Calculated properties

crystal  space group  case  method  mean radial displacement of the defect's first coordination shell (positive outward) [angstrom]  max. displacement of host atoms [angstrom]
Hf3Co4Si4  Immm  neutral Hf vacancy (6-fold site), supercell of 33 atoms  r2SCAN  -0.130  0.181
Fe2Co2Pt  R3m  neutral Fe vacancy (next to 6 Co and 6 Fe), supercell of 35 atoms  r2SCAN  -0.036  0.067